First-principles data

Task: estimate the LDA (VWN) result for Pd3TeSe5 (P3m1).
Answer: density of states within about 0.2 eV of the Fermi energy 0.433 states/eV per atom